PBE gives the (001) facet of monoclinic Cd1 Sb4 in P21/c (9.1 Å film) an electronic DOS in a window of about ±0.2 eV centered on the Fermi energy of 0.183 states/eV per atom.

In experiments on bulk Y2O3 (Ia-3), the band gap is 5.7 eV. HSE06@PBE predicts that the (0001) facet of rhombohedral yttrium oxide (Y2O3) in R-3c (7.6 Å film) has a computed VBM–CBM gap of 4.13 eV.

LDA gives neutral v_Y in tetragonal In1 N4 Sc1 Y2 in I4/mmm (32-atom cell) (remark: doubtful: the moment doesn't fit the electron count, so bands are partly filled on this k-mesh) a total magnetic moment per cell of 1.321 Bohr magnetons and a maximum local spin moment of 0.251 Bohr magnetons.

r²SCAN gives the (100) facet of monoclinic Au4 F3 N3 in C2 (9.0 Å film) a CBM depth below vacuum of 5.82 eV.

PBE predicts that S_Cl in orthorhombic calcium chloride in Pnnm (12.5% S) has a total magnetic moment per cell of 1 Bohr magnetons and a maximum local spin moment of 0.856 Bohr magnetons.

LAK gives neutral B_P in orthorhombic B3 N1 P2 in Imm2 (30-atom cell, from the pure elements) (remark: doubtful: it includes the strain energy of another functional's geometry) an E_form of 2.53 eV.

rVV10 gives monoclinic Cl8 Hg3 S2 Sb2 in C2/m an electron effective mass m* of 1.63 m₀.

PBEsol predicts that orthorhombic Mg4 S2 Se1 Te1 in Imma has a computed largest E_g near the Fermi energy of 0.743 eV and a computed energy of the lowest unoccupied state relative to the highest occupied state of 0.743 eV.